DFT results

With BEEF-vdW, on RPBE's structures, we obtain for the (001) surface of Ag3Sb (Pmmn) (slab: large) an adsorption energy of S by BEEF-vdW of -0.16 eV.

Calculations on In2P3N7 (P-42_1m, tetragonal) with r2SCAN meta-GGA yield a formation energy of -0.4 eV/atom.

With r2SCAN+rVV10, we obtain for BiSn2Ba2 (041) (Cmmm, orthorhombic) a work function of 3.0 eV.

With r2SCAN meta-GGA, we obtain for Sc3AsTe (P4/nmm, tetragonal) a shear modulus of 44 GPa and a Young's modulus of 107 GPa.

With HSE06 hybrid DFT, we obtain for Ti3As4O16 (Fd-3, cubic) a formation energy of -2.0 eV/atom.

With r2SCAN meta-GGA, we obtain for HoNdSiO4Te (Pbcm, orthorhombic) a volume of 15 Å³/atom.

With r2SCAN+U+rVV10, we obtain for MnH4P2O6 (40-1) (C2/c, monoclinic) a surface energy of 0.2 J/m2.

With r2SCAN meta-GGA, we obtain for GaCoSc (101) (Pnma, orthorhombic) (remark: on (101), next to Co, Ga and Sc) a barrier to splitting adsorbed N2 in r2SCAN of 0.76 eV.